First-principles data

SnMg₂N (space group R-3m, no. 166) | DFT-r2SCAN | volume 16.9 Å³/atom
Ni₂SrRb₃F₉ (space group P-3m1, no. 164) | r2SCAN+U | volume 15.6 Å³/atom
CuInTiTe3 (space group Cmcm) | r2SCAN+rVV10 | volume 25.3 Å³/atom
SnPdRhZr (space group F-43m, no. 216) | DFT-r2SCAN | volume 17.5 Å³/atom